Calculated properties

Q: What does rev-vdW-DF2 give for SiCl$_{2}$* on Si-precovered Rh(211), 23.4 Si nm⁻² (A = 1.07 nm²) (remark: this method missed its lab check on clean surfaces; the surface itself rearranges; the layer rearranges into a lower form than its reference; an adsorbed state may be short-lived; the layer has a lower arrangement that the search missed)?
A: The adsorption energy E$_{ads}$ (negative = bound) is -0.61 eV and the adsorption energy difference from the bare surface (positive if weaker) is 3.25 eV.

Task: estimate the r²SCAN+rVV10//rev-vdW-DF2 result for the CH$_{4}$/NiAl(110) adsorption system (Al/Ni-terminated, 5.3 CH$_{3}$/nm² preadsorbed) (A = 0.94 nm²) (remark: the same calculation in rev-vdW-DF2 missed its lab check on clean surfaces).
Answer: adsorption energy E$_{ads}$ (negative = bound) -0.17 eV and adsorption energy difference from the bare surface (positive if weaker) -0.04 eV

Task: estimate the r²SCAN+rVV10 result for RuCp2 adsorbed on Ge(100)-(2×1), with one Cl on each dimer atom (molecular adsorbate, areal density 0.78 nm⁻²) (remark: not checked against measurements; the gap nearly closes, so it's sensitive to the cell and method).
Answer: adsorption energy (negative if bound) -0.59 eV

Q: What does r²SCAN+rVV10//rev-vdW-DF2 give for Ru(dmpd)2 adsorbed on Ru(0001) precovered with 7.5 O per nm² (1.59 nm² cell, dmpd: 2,4-dimethylpentadienyl) (remark: the same calculation in rev-vdW-DF2 missed its lab check on clean surfaces)?
A: The adsorption energy E$_{ads}$ (negative = bound) is -1.44 eV and the adsorption energy difference from the bare surface (positive if weaker) is 0.09 eV.

Task: estimate the ωB97M-V//r²SCAN+rVV10 result for BH3 adsorbed on bare α-Al2O3(0001) (coverage 0.73 per nm², intact) (remark: not checked against measurements; counts from the monomer, though the vapour can be largely dimers).
Answer: adsorption energy (negative if bound) -1.85 eV

Q: What does vdW-DF2 give for SiH2(NHtBu)2 adsorbed on bare Co(0001) (molecular adsorbate, areal density 0.68 nm⁻²) (remark: the same calculation in r2SCAN+rVV10 missed its lab check; at best metastable, as a reacted form is lower in r2SCAN+rVV10)?
A: The adsorption energy (negative if bound) is -1.18 eV.

Q: What does HSE06-D3//r²SCAN+rVV10 give for adsorption system of PH$_{3}$ on hydroxylated ZrO$_{2}$($\bar{1}$11) (monoclinic phase), 4.5 bridging OH nm^-2 (molecular adsorbate, areal density 0.75 nm⁻²) (remark: not checked against measurements)?
A: The adsorption energy (negative if bound) is -0.72 eV.

Task: estimate the vdW-DF2 result for EtOH adsorbed on bare Ni(111) (coverage 1.20 per nm², intact) (remark: the same calculation in r2SCAN+rVV10 missed its lab check).
Answer: adsorption energy (negative if bound) -0.51 eV

Q: What does HSE06-D3//r²SCAN+rVV10 give for EtSH adsorbed on bare bixbyite In2O3(111) (coverage 0.56 per nm², intact) (remark: not checked against measurements; at best metastable, as a reacted form is lower in r2SCAN+rVV10)?
A: The adsorption energy (negative if bound) is -1.07 eV.

Task: estimate the ωB97M-V//r²SCAN+rVV10 result for WF$_{6}$(ads) on β-Si$_{3}$N$_{4}$(0001), surface termination 6.0 OH/nm² + 6.0 NH/nm² (molecular adsorbate, areal density 0.67 nm⁻²) (remark: not checked against measurements; the surface is metastable, as it has a lower form; a bond of the surface opens).
Answer: adsorption energy (negative if bound) -0.71 eV

Q: What does HSE06-D3//r²SCAN+rVV10 give for amorphous SiO$_{2}$ with 2.1 OSiMe3 and 2.1 OH per nm², with adsorbed SiCl$_{4}$ (molecular adsorbate, areal density 0.69 nm⁻²) (remark: not checked against measurements; one small patch, and a learned potential made the glass)?
A: The adsorption energy (negative if bound) is -0.56 eV.

Q: What does rev-vdW-DF2 give for HI* on O-precovered Mo(110), 10.7 O nm⁻² (A = 1.12 nm²) (remark: this method missed its lab check on clean surfaces; the layer has a lower arrangement that the search missed)?
A: The adsorption energy E$_{ads}$ (negative = bound) is -0.85 eV.

Q: What does optB88-vdW//rev-vdW-DF2 give for AlH(CH$_{3}$)$_{2}$ surface species on an Al$_{3}$Ta(110) slab with aluminum termination (remark: the same calculation in rev-vdW-DF2 missed its lab check)?
A: The adsorption energy E$_{ads}$ (negative = bound) is -1.65 eV and the E$_{form}$ (ref. Al(s), CH$_{4}$(g), H$_{2}$(g)) is -0.04 eV.

Q: What does ωB97M-V//r²SCAN+rVV10 give for acetylacetone (enol) adsorbed on hydroxylated monoclinic HfO2(-111), with 2.3 terminal OH and 2.3 bridging OH per nm² (molecular adsorbate, areal density 0.76 nm⁻²) (remark: not checked against measurements; at best metastable, as a reacted form is lower in r2SCAN+rVV10; a bond of the surface opens)?
A: The adsorption energy (negative if bound) is -1.68 eV.

Task: estimate the rev-vdW-DF2 result for Sb(NMe2)3 adsorbed on bare Cu(111) (molecular adsorbate, areal density 1.14 nm⁻²) (remark: the same calculation in r2SCAN+rVV10 missed its lab check).
Answer: adsorption energy (negative if bound) -1.61 eV

Q: What does ωB97M-V//r²SCAN+rVV10 give for pyridine adsorbed on bare anatase TiO2(101) (molecular adsorbate, areal density 0.86 nm⁻²)?
A: The adsorption energy (negative if bound) is -1.38 eV.

Q: What does RPBE//rev-vdW-DF2 give for H2 adsorbed on Si-terminated tetragonal MoSi2(112) (remark: the same calculation in rev-vdW-DF2 missed its lab check)?
A: The adsorption energy E$_{ads}$ (negative = bound) is 0.02 eV.

Q: What does rev-vdW-DF2 give for HCl adsorbed on bare NiSi(010), in the setting Pnma, whose b is the shortest axis (coverage 0.89 per nm², intact) (remark: not checked against measurements; the thin slab distorts; the surface is metastable, as it has a lower form; at best metastable, as a reacted form is lower in r2SCAN+rVV10)?
A: The adsorption energy (negative if bound) is -0.19 eV.

Q: What does rev-vdW-DF2//r²SCAN+rVV10 give for W(CO)$_{6}$ adsorbed on Si(100)-(2×1) with one NH$_{2}$ and one H per dimer, all NH$_{2}$ on the same side of the row (molecular adsorbate, areal density 0.85 nm⁻²) (remark: not checked against measurements)?
A: The adsorption energy (negative if bound) is -0.37 eV.

Task: estimate the r²SCAN+rVV10//rev-vdW-DF2 result for Ir(EtCp)(cod) adsorbed on Ir(111) precovered with 5.6 NH per nm² (1.61 nm² cell, cod: 1,5-cyclooctadiene) (remark: the same calculation in rev-vdW-DF2 missed its lab check on clean surfaces; the layer has a lower arrangement that the search missed; the search may have missed a lower arrangement of the layer).
Answer: adsorption energy E$_{ads}$ (negative = bound) -1.41 eV

Q: What does ωB97M-V//r²SCAN+rVV10 give for BF3 adsorbed on Si0.5Ge0.5(100)-(2×1), with one Cl on each dimer atom (coverage 0.82 per nm², intact) (remark: not checked against measurements; one random arrangement of the alloy)?
A: The adsorption energy (negative if bound) is -0.19 eV.

Q: What does optB88-vdW//rev-vdW-DF2 give for W((CH3)3CN)2(N(CH3)2)2 adsorbed on W(110) (remark: the same calculation in rev-vdW-DF2 missed its lab check)?
A: The adsorption energy E$_{ads}$ (negative = bound) is -4.61 eV and the ΔE$_{f}$ [W(s), CH$_{4}$(g), NH$_{3}$(g), H$_{2}$(g) reference] is 5.07 eV.

Task: estimate the rev-vdW-DF2 result for atomic bromine on the aluminum-terminated (110) face of γ-TiAl (remark: this method missed its lab check).
Answer: adsorption energy E$_{ads}$ (negative = bound) -3.12 eV and formation energy (reference species: HBr(g), H$_{2}$(g)) -1.44 eV

Q: What does rev-vdW-DF2 give for atomic I adsorbed on Sc/Si-terminated ScSi(010) (axes c < a < b) (remark: this method missed its lab check; the program warned about an electronic state)?
A: The adsorption energy E$_{ads}$ (negative = bound) is -3.85 eV and the formation energy (reference species: HI(g), H$_{2}$(g)) is -2.72 eV.

Task: estimate the RPBE-D3//r²SCAN+rVV10 result for AlEt3 adsorbed on AlN(0001), with NH2 on three in four of the top Al atoms and NH3 on the rest (coverage 1.00 per nm², intact) (remark: not checked against measurements; the slab has an unscreened polarization field; counts from the monomer, though the vapour can be largely dimers).
Answer: adsorption energy (negative if bound) -1.15 eV

Q: What does HSE06-D3//r²SCAN+rVV10 give for HNMe2 adsorbed on bare wurtzite ZnO(10-10) (molecular adsorbate, areal density 0.75 nm⁻²)?
A: The adsorption energy (negative if bound) is -1.69 eV.

Q: What does r²SCAN+rVV10//rev-vdW-DF2 give for C$_{2}$H$_{6}$ on Al/Sc-terminated Al$_{3}$Sc(111) (remark: the same calculation in rev-vdW-DF2 missed its lab check)?
A: The adsorption energy E$_{ads}$ (negative = bound) is -0.31 eV and the formation energy (reference species: CH$_{4}$(g), H$_{2}$(g)) is 0.49 eV.

Q: What does r²SCAN+rVV10 give for NH$_{2}$ adsorbed on TiN(111) with a full monolayer of NH at the next N lattice sites (molecular adsorbate, areal density 1.08 nm⁻²) (remark: not checked against measurements; an idealized termination; at best metastable, as a reacted form is lower in r2SCAN+rVV10; a bond of the surface opens)?
A: The adsorption energy (negative if bound) is -1.74 eV.

Q: What does RPBE-D3//r²SCAN+rVV10 give for WCl$_{5}$ on hydroxylated hexagonal La$_{2}$O$_{3}$(0001) at 10.0 OH nm⁻² (molecular adsorbate, areal density 0.83 nm⁻²) (remark: not checked against measurements; one of several forms of this termination; the surface is metastable, as it has a lower form; a bond of the surface opens)?
A: The adsorption energy (negative if bound) is -4.00 eV.

Task: estimate the rev-vdW-DF2 result for SiHCl3 adsorbed on Si-terminated C54-TiSi2(111) (remark: this method missed its lab check; an adsorbed state has a lower form, perhaps behind a barrier; a pose with a barely broken bond is lower; some starts fell apart, so it may be short-lived).
Answer: adsorption energy E$_{ads}$ (negative = bound) -0.37 eV and formation energy relative to HCl(g), SiH$_{4}$(g) and H$_{2}$(g) -2.79 eV

Task: estimate the RPBE//rev-vdW-DF2 result for AlI3 adsorbed on Al-terminated θ-CuAl2(001) precovered with 15.7 Al per nm² (A = 1.46 nm²) (remark: the same calculation in rev-vdW-DF2 missed its lab check on clean surfaces; an adsorbed state may be short-lived).
Answer: adsorption energy E$_{ads}$ (negative = bound) -0.99 eV and adsorption energy difference from the bare surface (positive if weaker) 0.31 eV

Q: What does r²SCAN+rVV10 give for WF6 adsorbed on fluorinated rutile SnO2(110), with 4.7 terminal F and 4.7 bridging F per nm² (coverage 0.78 per nm², intact) (remark: not checked against measurements; depends on the slab's thickness)?
A: The adsorption energy (negative if bound) is -0.40 eV.